DFT (PBEsol) gives a (001)-oriented Ti$_{6}$CO$_{2}$ surface in Pnnm, No. 58 (8.9-Å-thick slab) a WF of 3.19 eV.